Relaxed structures from a DFT study of C on B's site at the perfect screw dislocation in BN (F-43m)

They can include metastable forms and reference structures, such as a clean host or a free molecule. Learned potentials proposed many of the starting structures, and made any amorphous part.

The defect in the dipole's cell (B287CN288, net moment 1 μB), relaxed in r2SCAN:
576
Lattice="13.5706 -12.5353 1.2763 13.1723 12.5353 -1.2763 0 0 10.2107" pbc="T T T"
N 7.886 5.996 -0.608
B 9.377 6.502 -0.481
N 9.378 8.052 -0.459
N 10.879 3.887 -0.355
N 16.785 6.03 -0.356
B 18.264 6.557 -0.43
N 15.317 3.931 -0.275
B 12.354 4.42 -0.312
B 16.787 4.47 -0.328
N 12.347 5.984 -0.336
B 13.821 6.521 -0.31
N 13.815 8.085 -0.284
B 10.854 8.579 -0.34
B 15.284 8.622 -0.277
N 10.851 10.136 -0.251
N 13.873 1.824 -0.158
B 15.329 2.366 -0.194
N 15.266 10.189 -0.198
B 12.306 10.679 -0.168
B 9.506 0.194 0.007
B 25.091 0.225 0.019
B 2.741 0.285 0.025
B 13.911 0.255 -0.022
N 8.152 -0.385 0.243
B 7.048 0.388 0.243
N 2.708 1.853 0.168
N 11.047 -2.4 0.25
B 4.159 2.399 0.25
N 4.161 3.955 0.338
N 19.949 -2.329 0.441
B 19.95 -3.893 0.5
B 8.084 -1.859 0.48
N 7.13 1.866 0.504
B 22.028 2.35 0.497
N 22.012 3.902 0.52
B 5.639 4.478 0.455
C 20.435 0.429 0.58
B 7.133 6.539 0.598
B 6.576 -3.899 0.767
N 6.573 -2.335 0.815
B 21.449 -1.833 0.765
N 20.508 1.896 0.788
B 8.65 2.332 0.79
N 8.641 3.895 0.761
B 19.008 4.483 0.824
N 10.123 5.974 0.842
N 19.012 6.033 0.801
N 5.088 -4.418 0.866
N 17.532 3.955 0.937
B 10.13 4.412 0.862
B 11.603 6.501 0.919
B 16.04 6.544 0.943
N 11.599 8.061 0.947
N 21.507 -0.348 1.042
B 17.534 2.398 1.018
N 13.103 3.906 0.996
B 14.572 4.445 0.992
N 14.566 6.008 0.966
N 16.033 8.108 0.966
B 13.069 8.598 1.004
B 3.552 -1.807 1.084
N 11.661 1.798 1.077
N 16.078 1.853 1.105
B 13.119 2.339 1.077
N 13.055 10.163 1.085
B 14.51 10.706 1.122
N 19.083 -0.171 1.207
B 16.103 0.285 1.245
N 10.29 -0.319 1.34
N 14.664 -0.262 1.297
N 25.849 -0.289 1.251
N 3.497 -0.234 1.254
B 11.716 0.225 1.263
B 22.863 0.217 1.3
B 0.546 0.256 1.296
B 4.922 0.324 1.333
B 14.706 -1.829 1.427
N 11.861 -10.737 1.479
B 13.319 -10.194 1.476
B 13.266 -3.936 1.547
N 13.251 -2.373 1.466
N 17.696 -2.312 1.532
B 10.299 -1.879 1.524
B 19.165 -1.765 1.537
N 4.906 1.88 1.524
N 13.302 -8.628 1.556
B 14.771 -8.089 1.559
N 14.766 -6.525 1.585
B 11.801 -6.033 1.633
B 16.24 -5.987 1.607
N 11.797 -4.474 1.603
N 16.235 -4.423 1.582
B 17.713 -3.889 1.62
N 22.801 1.788 1.614
B 10.329 -8.119 1.692
N 10.322 -6.562 1.71
N 8.837 -2.418 1.701
B 6.367 2.412 1.706
N 19.214 -6.505 1.753
B 8.83 -3.95 1.774
N 6.389 3.948 1.78
N 20.705 -4.439 1.864
B 7.886 4.441 1.949
B 21.255 4.444 1.885
N 7.886 5.997 1.944
B 7.33 -5.996 1.954
N 7.331 -4.442 1.959
B 22.2 -3.942 2.045
N 19.764 3.945 2.049
N 22.209 -2.402 2.115
B 19.757 2.4 2.12
B 9.376 6.504 2.07
B 18.265 6.556 2.123
N 9.376 8.056 2.092
B 4.337 -3.896 2.202
B 5.787 -1.794 2.25
N 9.427 1.779 2.225
N 10.879 3.888 2.197
B 12.354 4.421 2.24
B 16.788 4.469 2.225
N 12.347 5.985 2.216
N 16.785 6.029 2.197
B 13.821 6.521 2.242
B 10.853 8.581 2.211
N 4.318 -2.326 2.281
B 23.671 -1.874 2.301
N 18.289 1.883 2.298
B 10.896 2.317 2.278
N 15.318 3.932 2.279
N 13.814 8.085 2.268
B 15.284 8.622 2.276
N 10.848 10.139 2.3
N 13.875 1.824 2.395
B 15.331 2.367 2.359
N 15.266 10.189 2.355
B 12.304 10.68 2.385
N 1.3 -0.261 2.532
N 23.661 -0.313 2.495
N 5.696 -0.205 2.534
B 13.915 0.255 2.532
B 18.325 0.34 2.454
N 12.474 -0.29 2.581
N 16.884 -0.229 2.555
B 9.506 0.194 2.56
B 25.091 0.229 2.569
B 2.741 0.285 2.578
N 14.075 -10.71 2.71
B 15.529 -10.167 2.744
N 15.468 -2.343 2.743
B 12.502 -1.856 2.719
B 16.929 -1.798 2.731
N 2.708 1.853 2.721
B 11.099 -10.214 2.831
N 15.518 -8.602 2.825
N 14.015 -4.449 2.834
B 15.485 -3.909 2.825
N 11.048 -2.4 2.803
N 8.152 -0.385 2.796
B 7.048 0.388 2.796
B 4.159 2.399 2.803
N 11.079 -8.646 2.909
B 12.554 -8.112 2.865
B 16.986 -8.063 2.878
N 12.547 -6.549 2.887
N 16.985 -6.504 2.906
B 14.021 -6.012 2.861
B 11.052 -3.956 2.891
N 4.161 3.954 2.891
B 9.575 -6.033 3.033
B 18.466 -5.977 2.98
N 9.576 -4.484 3.007
N 18.463 -4.414 2.957
N 19.953 -2.33 3.005
B 8.084 -1.859 3.033
B 22.022 2.335 3.047
B 5.639 4.478 3.007
B 19.949 -3.894 3.053
N 7.13 1.866 3.057
N 22.013 3.896 3.073
N 8.084 -6.538 3.161
B 7.132 6.537 3.151
B 6.576 -3.899 3.32
B 21.452 -1.859 3.336
N 20.509 1.864 3.329
B 8.65 2.332 3.342
N 8.641 3.895 3.313
N 5.088 -4.418 3.42
N 6.573 -2.335 3.368
B 10.13 4.412 3.414
B 19.012 4.473 3.374
N 10.123 5.973 3.393
N 19.014 6.026 3.352
N 13.103 3.906 3.549
N 17.534 3.951 3.489
B 14.573 4.444 3.544
N 14.566 6.008 3.518
B 11.602 6.501 3.471
B 16.04 6.544 3.495
N 11.599 8.061 3.499
N 16.033 8.108 3.519
B 3.552 -1.807 3.637
N 21.526 -0.382 3.588
B 20.415 0.398 3.568
N 11.661 1.798 3.629
B 13.12 2.339 3.629
B 17.537 2.397 3.574
B 13.068 8.598 3.556
N 13.054 10.163 3.637
N 16.084 1.851 3.656
B 14.51 10.705 3.675
N 14.676 -0.261 3.844
N 25.846 -0.288 3.803
N 3.497 -0.234 3.807
N 19.075 -0.203 3.826
B 11.717 0.225 3.815
B 22.884 0.202 3.832
B 0.545 0.256 3.849
B 16.122 0.286 3.793
N 10.29 -0.319 3.893
B 4.922 0.323 3.886
N 11.863 -10.735 4.031
B 13.321 -10.194 4.029
N 13.254 -2.372 4.017
B 14.711 -1.828 3.977
N 13.303 -8.628 4.108
B 14.771 -8.088 4.112
N 14.766 -6.525 4.137
N 16.234 -4.425 4.135
B 13.267 -3.935 4.099
N 17.694 -2.323 4.09
B 10.299 -1.879 4.076
B 19.16 -1.788 4.114
N 4.906 1.88 4.077
B 10.329 -8.122 4.245
B 11.801 -6.033 4.185
B 16.24 -5.988 4.16
N 11.798 -4.474 4.156
B 17.711 -3.893 4.173
N 22.803 1.779 4.161
N 10.322 -6.563 4.263
N 19.213 -6.506 4.305
B 8.829 -3.951 4.327
N 8.837 -2.419 4.254
B 6.366 2.411 4.259
N 6.388 3.946 4.332
N 20.704 -4.443 4.418
B 21.256 4.438 4.438
B 7.33 -6 4.506
N 7.331 -4.444 4.512
B 7.885 4.439 4.501
N 7.885 5.994 4.497
B 22.201 -3.951 4.603
N 19.761 3.942 4.606
B 9.377 6.499 4.623
N 9.378 8.047 4.646
N 22.21 -2.415 4.678
B 19.739 2.407 4.686
N 10.879 3.887 4.749
N 16.786 6.027 4.749
B 18.266 6.552 4.675
B 4.337 -3.897 4.754
N 4.318 -2.326 4.834
B 5.787 -1.794 4.803
N 9.427 1.779 4.777
B 10.896 2.317 4.83
N 15.319 3.93 4.831
B 12.354 4.42 4.793
B 16.789 4.467 4.778
N 12.347 5.984 4.769
B 13.821 6.521 4.795
N 13.814 8.084 4.821
B 10.855 8.577 4.764
B 15.284 8.622 4.828
B 23.672 -1.879 4.858
N 13.876 1.823 4.946
N 18.282 1.876 4.856
B 15.332 2.366 4.912
N 10.851 10.135 4.853
N 15.265 10.189 4.907
B 12.306 10.679 4.937
N 23.658 -0.318 5.049
B 18.297 0.323 5.037
N 1.299 -0.261 5.084
N 12.475 -0.29 5.131
N 5.696 -0.205 5.086
N 16.872 -0.234 5.118
B 9.506 0.194 5.112
B 25.09 0.227 5.123
B 2.741 0.285 5.13
B 13.917 0.255 5.082
N 14.075 -10.711 5.263
B 15.529 -10.167 5.297
N 15.465 -2.346 5.297
B 12.502 -1.856 5.27
B 16.924 -1.805 5.288
N 8.151 -0.386 5.349
B 7.048 0.388 5.348
N 2.707 1.852 5.274
B 11.097 -10.216 5.384
N 15.517 -8.603 5.378
B 12.553 -8.113 5.418
B 16.986 -8.064 5.431
N 12.546 -6.551 5.44
B 14.02 -6.013 5.413
N 14.013 -4.45 5.386
B 11.051 -3.956 5.443
B 15.483 -3.912 5.378
N 11.047 -2.4 5.355
B 4.159 2.399 5.356
N 4.16 3.953 5.444
N 11.078 -8.648 5.462
N 16.984 -6.506 5.459
B 18.464 -5.979 5.533
N 18.461 -4.418 5.511
B 9.574 -6.035 5.586
N 9.575 -4.486 5.56
B 19.948 -3.901 5.609
N 19.949 -2.337 5.561
B 8.084 -1.859 5.585
N 7.13 1.865 5.61
B 22.019 2.328 5.606
N 22.011 3.89 5.627
B 5.638 4.476 5.56
N 8.084 -6.542 5.714
B 7.131 6.533 5.704
B 6.576 -3.901 5.872
N 6.572 -2.337 5.92
B 21.455 -1.872 5.901
N 20.506 1.855 5.889
B 8.65 2.332 5.895
N 8.641 3.894 5.866
B 19.01 4.469 5.932
N 10.123 5.971 5.947
N 19.013 6.024 5.905
N 5.089 -4.421 5.971
N 17.533 3.949 6.043
B 10.13 4.411 5.967
B 11.603 6.5 6.024
B 16.04 6.543 6.047
B 17.534 2.391 6.135
N 13.102 3.906 6.101
B 14.572 4.444 6.097
N 14.566 6.008 6.07
N 11.599 8.06 6.052
N 16.033 8.108 6.071
B 13.069 8.598 6.108
B 3.552 -1.807 6.19
N 21.527 -0.393 6.192
B 20.408 0.394 6.173
N 11.66 1.798 6.181
N 16.079 1.849 6.211
B 13.12 2.339 6.181
N 13.055 10.162 6.19
B 14.511 10.705 6.227
N 10.289 -0.32 6.444
N 14.667 -0.263 6.396
N 25.847 -0.29 6.355
N 3.497 -0.234 6.359
N 19.071 -0.211 6.394
B 11.716 0.224 6.366
B 22.887 0.202 6.397
B 0.545 0.256 6.401
B 4.922 0.323 6.438
B 16.111 0.282 6.352
B 14.705 -1.831 6.53
N 11.861 -10.737 6.584
B 13.319 -10.195 6.582
N 13.25 -2.374 6.569
N 17.687 -2.327 6.644
B 10.298 -1.88 6.629
N 4.906 1.88 6.63
N 13.301 -8.629 6.661
B 14.77 -8.09 6.665
N 14.764 -6.527 6.69
B 11.8 -6.035 6.738
B 16.238 -5.99 6.713
N 11.796 -4.476 6.708
N 16.231 -4.428 6.688
B 13.265 -3.937 6.651
B 17.707 -3.897 6.727
B 19.157 -1.796 6.676
N 22.8 1.771 6.717
B 10.326 -8.125 6.799
N 10.32 -6.565 6.816
N 8.837 -2.42 6.806
B 6.366 2.411 6.812
N 19.212 -6.509 6.858
B 8.829 -3.952 6.879
N 6.388 3.946 6.885
N 20.703 -4.448 6.971
B 21.251 4.434 6.993
N 7.885 5.994 7.05
B 7.329 -6.002 7.059
N 7.33 -4.445 7.064
B 7.885 4.439 7.054
B 22.204 -3.962 7.155
N 22.213 -2.435 7.225
N 19.758 3.937 7.164
B 9.377 6.498 7.177
B 18.264 6.555 7.227
N 9.379 8.046 7.2
B 4.337 -3.897 7.306
N 9.427 1.779 7.33
B 19.734 2.386 7.275
N 10.879 3.887 7.302
B 12.354 4.42 7.345
B 16.787 4.468 7.331
N 12.347 5.984 7.322
N 16.784 6.028 7.301
B 13.821 6.52 7.347
B 10.855 8.576 7.318
N 4.318 -2.326 7.386
B 23.675 -1.885 7.411
B 5.787 -1.794 7.355
N 18.276 1.868 7.415
B 10.896 2.316 7.382
N 15.317 3.931 7.383
N 13.815 8.084 7.374
B 15.284 8.622 7.381
N 10.852 10.133 7.406
N 13.873 1.823 7.498
B 15.329 2.365 7.464
N 15.266 10.189 7.46
B 12.307 10.678 7.49
N 1.3 -0.262 7.636
N 23.666 -0.323 7.602
N 5.696 -0.205 7.639
B 13.911 0.254 7.634
B 18.298 0.3 7.611
N 12.472 -0.291 7.683
N 16.854 -0.239 7.667
B 9.506 0.194 7.665
B 25.093 0.225 7.678
B 2.741 0.285 7.683
N 14.074 -10.711 7.816
B 15.528 -10.167 7.85
N 15.457 -2.35 7.848
B 12.5 -1.857 7.823
B 16.911 -1.809 7.838
N 2.707 1.852 7.826
B 11.092 -10.219 7.939
N 15.516 -8.604 7.931
N 14.01 -4.453 7.939
B 15.479 -3.915 7.93
N 11.046 -2.401 7.908
N 8.152 -0.386 7.901
B 7.048 0.388 7.901
B 4.159 2.399 7.909
N 11.075 -8.65 8.016
B 12.551 -8.115 7.971
B 16.985 -8.065 7.984
N 12.544 -6.552 7.993
N 16.983 -6.507 8.012
B 14.018 -6.015 7.966
B 11.05 -3.957 7.996
N 4.16 3.954 7.996
B 9.573 -6.036 8.138
B 18.463 -5.981 8.086
N 9.574 -4.486 8.113
N 18.458 -4.422 8.063
N 19.937 -2.341 8.104
B 8.084 -1.859 8.138
B 5.638 4.477 8.113
B 19.944 -3.902 8.16
N 7.13 1.865 8.163
B 21.987 2.326 8.184
N 22.006 3.892 8.183
N 8.082 -6.543 8.267
B 7.132 6.536 8.256
B 6.576 -3.9 8.424
B 21.45 -1.873 8.423
B 8.65 2.332 8.448
N 8.641 3.894 8.419
N 5.088 -4.419 8.523
N 6.572 -2.336 8.472
N 20.485 1.862 8.493
B 10.13 4.411 8.521
B 19.006 4.482 8.48
N 10.123 5.972 8.5
N 19.011 6.032 8.455
N 17.53 3.953 8.594
B 14.572 4.444 8.649
N 14.566 6.008 8.623
B 11.603 6.5 8.577
B 16.04 6.544 8.6
N 11.599 8.06 8.606
N 16.033 8.108 8.624
B 3.552 -1.807 8.742
N 21.528 -0.413 8.677
N 11.66 1.798 8.734
B 13.119 2.339 8.734
B 17.53 2.394 8.684
N 13.102 3.906 8.654
B 13.069 8.598 8.661
N 13.055 10.162 8.743
N 16.074 1.85 8.762
B 14.511 10.705 8.78
N 14.66 -0.263 8.949
N 25.85 -0.29 8.909
N 3.497 -0.234 8.912
N 18.992 -0.241 8.928
B 11.715 0.224 8.92
B 22.876 0.183 8.946
B 16.098 0.281 8.899
N 10.289 -0.319 8.998
B 0.546 0.255 8.954
B 4.922 0.324 8.991
N 11.86 -10.739 9.138
B 13.318 -10.195 9.135
N 13.249 -2.375 9.123
B 14.702 -1.831 9.082
B 20.369 0.36 9.115
N 13.301 -8.63 9.214
B 14.77 -8.09 9.218
N 14.763 -6.528 9.243
N 16.228 -4.431 9.24
B 13.264 -3.938 9.204
N 17.672 -2.339 9.194
B 10.298 -1.879 9.181
B 19.123 -1.793 9.202
N 4.906 1.88 9.182
B 11.799 -6.036 9.291
B 16.236 -5.992 9.265
N 11.795 -4.476 9.261
B 17.701 -3.9 9.279
N 22.795 1.774 9.278
B 10.324 -8.127 9.351
N 10.319 -6.565 9.368
N 19.213 -6.507 9.411
B 8.829 -3.951 9.432
N 8.837 -2.419 9.359
B 6.367 2.411 9.364
N 6.389 3.947 9.438
N 20.703 -4.444 9.523
B 21.252 4.449 9.542
B 7.329 -5.998 9.61
N 7.331 -4.443 9.616
B 7.886 4.44 9.607
B 22.202 -3.954 9.707
N 19.752 3.969 9.714
N 22.212 -2.423 9.776
B 19.741 2.447 9.778
B 4.337 -3.897 9.859
N 4.318 -2.326 9.939
B 5.787 -1.794 9.907
N 9.427 1.779 9.883
B 10.896 2.317 9.936
B 23.673 -1.88 9.963
N 18.273 1.88 9.959
B 18.248 0.303 10.131
N 1.3 -0.261 10.19
N 12.472 -0.29 10.238
N 23.667 -0.321 10.157
N 5.697 -0.205 10.191
N 16.834 -0.237 10.224
N 14.074 -10.711 10.368
B 15.529 -10.167 10.402
N 15.457 -2.35 10.403
B 12.5 -1.857 10.377
B 16.91 -1.806 10.39
B 11.093 -10.22 10.49
N 15.517 -8.603 10.483
B 12.552 -8.115 10.523
B 16.986 -8.064 10.537
N 12.545 -6.552 10.545
B 14.018 -6.014 10.519
N 14.011 -4.452 10.492
B 11.051 -3.956 10.549
B 15.48 -3.914 10.483
N 11.076 -8.65 10.568
N 16.984 -6.505 10.564
B 18.465 -5.977 10.639
N 18.461 -4.416 10.615
B 9.574 -6.032 10.69
N 9.575 -4.484 10.665
N 8.084 -6.535 10.819
